DFT results

hybrid DFT (HSE06) run on Al on Zn's site with added H near the interface of amorphous Al2O3 on amorphous InGaZn4O7, 2.3 Å into the amorphous InGaZn4O7 from interface 1 (remark: one site in one model; shallow levels aren't counted) finished: only stable charge state within the gap of amorphous InGaZn4O7 = 2 e
hybrid DFT (HSE06) run on substitutional Al on an Zn site with added H near the amorphous HfO2/amorphous InGaZn4O7 interface, depth in a-InGaZn4O7 = 0.1 Å, relative to interface 1 (remark: one site in one model; shallow levels aren't counted) finished: only stable charge state within the gap of amorphous InGaZn4O7 = 2 e